First-principles data

Within r²SCAN, monoclinic O6Pm2Rb3Sm (C2/m) is found to have a mean net atomic charge of Rb from Bader analysis of 0.80 e, a mean net atomic charge of Pm from Bader analysis of 2.11 e, a mean net atomic charge of Sm from Bader analysis of 2.11 e and a mean net atomic charge of O from Bader analysis of -1.46 e.
Within r2SCAN+rVV10 shifted to the HSE06 gap, Ag2SnTe3 (Cmc21) is found to have a calculated absorption onset energy minus bandgap of 0.06 eV, a photon energy hν at the 10 per micron onset of direct absorption of 1.38 eV, a coefficient of direct absorption for 589 nm light of 18 per μm and a limiting efficiency of a 0.5-micrometre-thick solar cell based on the direct absorption spectrum of 18.9 %.
Within r2SCAN+rVV10, monoclinic BaCl4Pu (C2/c) is found to have an electron effective mass along the c axis of 0.81 m_e.
rhombohedral CuPd (R-3m) was studied in r²SCAN, where its imaginary part of the interband dielectric function at 3 eV equals 9.7 and its imaginary part of the interband dielectric function at 5 eV equals 5.2.